DFT results

formula	symmetry	method	result
CuMn4S8	F-43m	r2SCAN	principal component of the electric field gradient at the copper site 0.00 ×10²¹ V/m²; principal component of the electric field gradient at the manganese site -0.31 ×10²¹ V/m²; asymmetry parameter of the electric field gradient at Mn 0.00; absolute value of the nuclear quadrupole coupling constant of manganese 2.46 MHz; Mn NQR frequency ν_NQR (highest line) 0.737 MHz
Yb2In3Ga	P3m1	r2SCAN	formation energy from the elements -0.57 eV atom⁻¹